Nd2InTl (space group P4/mmm) by DFT (PBEsol) -> largest single-site spin moment (m_max) 3.273 μB, near-Fermi-level density of states (DOS, window half-width ≈ 0.4 eV) 3.229 states/eV per atom, spin polarization near E_F 78.38 %
MgMnW2O8 (space group P2), periodic 1/1 multilayer by r2SCAN+rVV10 (remark: not the ground state) -> largest single-site spin moment (m_max) 4.228 μB
Mn2FeIr2CoAl2 (space group P-4m2) by hybrid DFT (HSE06) -> largest single-site spin moment (m_max) 3.946 μB
EuCuSeF (space group P4/nmm) by DFT (r2SCAN) -> largest single-site spin moment (m_max) 6.563 μB
Pt2Pd2Ni2AlGa (space group Pmmm), 2 + 2 superlattice by HISS -> largest single-site spin moment (m_max) 0.936 μB
CrSCl (chromium sulfide chloride), 2D form, bilayer, 180° twist, Cl on top of Cr by LDA (VWN) -> largest single-site spin moment (m_max) 2.797 μB
Ti2AgAu (space group Pmm2), periodic 1/1 multilayer by LDA (VWN) (remark: doubtful: the result may owe much to the strain of another method's geometry) -> largest single-site spin moment (m_max) 0.409 μB
MnPtS4 (space group C2/m) by r2SCAN+rVV10 -> largest single-site spin moment (m_max) 3.204 μB, median energy of optical excitations 2.353 eV
ZrTaNbMoS8 (space group Pm), periodic 2/2 multilayer by HSE06+D3(BJ) -> largest single-site spin moment (m_max) 0.511 μB
MgMnSe2 (space group P4/mmm), 3 + 3 superlattice by hybrid DFT (HSE06) (remark: not the ground state) -> largest single-site spin moment (m_max) 4.554 μB
CaMnO2 (space group P4/mmm), periodic 1/1 multilayer by PBE0 (remark: not the ground state) -> largest single-site spin moment (m_max) 4.594 μB
UAsS (space group P4/nmm) by HSE12s -> largest single-site spin moment (m_max) 2.594 μB; vs lab value: ordered moment 1.14 μB (for U, neutron diffraction)